2H-MoTe2 (P63/mmc) containing 1.6×10²¹ cm⁻³ substitutional N_Te defects (6.25% of Te sites), bulk layered host at its undoped r2SCAN+rVV10 lattice constants, regularly spaced neutral dopants, without spin-orbit effects; r2SCAN on r2SCAN+rVV10 geometries (remark: not checked against measurements); theoretical lowest in-gap IB mean energy, E − E_VBM: 0.58 eV; theoretical bottom of the lowest impurity band in the gap, above the valence band edge: 0.26 eV; theoretical E_top − E_VBM of the lowest in-gap impurity band: 1.17 eV; lowest in-gap IB filling: 50 %; N site-projected fraction of the lowest impurity band in the gap: 3 %; percentage of the lowest in-gap impurity band on the neighbors of N: 64 %